Computed values

| Compound | Symmetry | Method | Result |
|---|---|---|---|
| monoclinic gallium arsenate (GaAsO4) | P2_1/c | r²SCAN | compression modulus 103 GPa |
| hexagonal Nb6As7 | P-6m2 | r²SCAN | density ρ 7.61 g/cm3; energy relative to competing phases 68 meV per atom; E_coh per atom 5.20 eV/atom; D(E_F) 0.38 per eV per atom |
| tetragonal Ta2V2WMo2As2 | I4/mmm | r²SCAN+rVV10 | density ρ 11.65 g/cm3; E_coh per atom 6.14 eV/atom; D(E_F) 0.50 per eV per atom |
| triclinic MnCo5Pt4 | P-1 | r²SCAN | density ρ 14.27 g/cm3; E_coh per atom 5.16 eV/atom; D(E_F) 0.494 per eV per atom |